* monoclinic Si7C (Cm, no. 8): SevenNet-0 (machine-learned potential) cell volume per atom 17.5 Å^3/atom
* orthorhombic SiGe2 (Imm2, no. 44): GFN1-xTB (tight binding) (remark: without LO-TO splitting) top zone-centre optical mode 323 cm⁻¹
* tetragonal Ta-Nb-Ru-Ni compound TaNbRu4Ni2 (I4/mmm, no. 139): optB86b-vdW cell volume per atom 13.8 Å^3/atom
* Hf3ZrCN3 (Pmm2): GGA-PBEsol (remark: doubtful: the k-mesh, or the interpolation on it, may be too coarse) density of states within about 0.2 eV of the Fermi energy 0.290 states/eV per atom
* monoclinic SnHg2TeSSe (P2_1, no. 4): GGA-PBEsol (remark: doubtful) average ε∞ 10.94, direction-averaged n(0) 3.307
* monoclinic Ca2Os2Ge2C (C2/m, no. 12): r2SCAN meta-GGA a-axis lattice constant 11.08 Å, b lattice parameter 4.137 Å, unit-cell edge length c 7.145 Å, ρ 8.068 g/cm3, mean nearest-neighbour (NN) spacing 2.276 Å, cell angle beta (conventional cell) 129.1 deg
* NaLaHfO4 (P4/nmm): r2SCAN meta-GGA a-axis lattice constant 3.900 Å, unit-cell edge length c 13.67 Å, ρ 6.459 g/cm3, mean nearest-neighbour (NN) spacing 2.107 Å
* rhombohedral CsRb2SbF6 (R3, no. 146): GGA-PBEsol VRH shear modulus G 7.30 GPa, E_VRH 19.55 GPa, elastic constant C11 39.76 GPa, elastic constant C12 25.05 GPa, elastic constant C13 13.34 GPa, elastic constant C33 19.79 GPa
* cubic Ba2CaSeO6 (Fm-3m, no. 225): SCAN E_f -2.47 eV/atom
* cubic Ba-Zn compound BaZn (Pm-3m, no. 221): AM05 cell volume per atom 32.2 Å^3/atom
* MnIrPtAl (F-43m): r2SCAN meta-GGA (remark: without LO-TO splitting) top zone-centre optical mode 289 cm⁻¹
* orthorhombic HfTi2Cu2NiAl3 (Amm2, no. 38): r2SCAN meta-GGA density of states within about 0.2 eV of the Fermi energy 0.454 states/eV per atom